Simulation summary

DFT (r2SCAN) predicts that N on O's site in wurtzite ZnO (P63mc) (net spin 2 μB at charge +3 and 1 μB at charge +2) (remark: one charge is never the lowest (negative U); one charge would lose its carrier to a band) has a ΔQ (+3/+2) of 3.48 amu^½ Å and a largest atom displacement on changing charge state, +3/+2 of 0.19 angstrom.